Calculated properties

compound  symmetry  theory  result
K<sub>3</sub>Cu<sub>3</sub>P<sub>2</sub>  R-3m  HSE06 with spin-orbit coupling  difference between the minimum direct gap and the fundamental gap (HSE06+SOC) 0.01 eV
tetragonal zircon BiVO<sub>4</sub>  I4<sub>1</sub>/amd  HSE06 with spin-orbit coupling  difference between the minimum direct gap and the fundamental gap (HSE06+SOC) 0.00 eV
antifluorite Li<sub>2</sub>Te  -  HSE06 with spin-orbit coupling  difference between the minimum direct gap and the fundamental gap (HSE06+SOC) 0.87 eV; valley splitting at the valence band maximum (HSE06) 0.000 meV
Cs<sub>2</sub>HfCl<sub>6</sub>  P-3m1  HSE06 with spin-orbit coupling  difference between the minimum direct gap and the fundamental gap (HSE06+SOC) 0.00 eV
YHTe  P-6m2  HSE06 with spin-orbit coupling  difference between the minimum direct gap and the fundamental gap (HSE06+SOC) 0.00 eV
Tl<sub>3</sub>OCl  P6<sub>3</sub>/mmc  HSE06 with spin-orbit coupling  difference between the minimum direct gap and the fundamental gap (HSE06+SOC) 0.00 eV
AgHg2Te2I  Cm  HSE06 with spin-orbit coupling  difference between the minimum direct gap and the fundamental gap (HSE06+SOC) 0.00 eV
NaBi3O4I2  Amm2  HSE06 with spin-orbit coupling  difference between the minimum direct gap and the fundamental gap (HSE06+SOC) 0.23 eV; valley splitting at the valence band maximum (HSE06) 8 meV
Bi<sub>3</sub>TeBr<sub>7</sub>  P3m1  HSE06 with spin-orbit coupling  difference between the minimum direct gap and the fundamental gap (HSE06+SOC) 0.27 eV; valley splitting at the valence band maximum (HSE06) 160 meV
KBiO<sub>2</sub>  C2/c  HSE06 with spin-orbit coupling  difference between the minimum direct gap and the fundamental gap (HSE06+SOC) 0.00 eV
2H-WS<sub>2</sub>  P6<sub>3</sub>/mmc  HSE06 with spin-orbit coupling  difference between the minimum direct gap and the fundamental gap (HSE06+SOC) 0.53 eV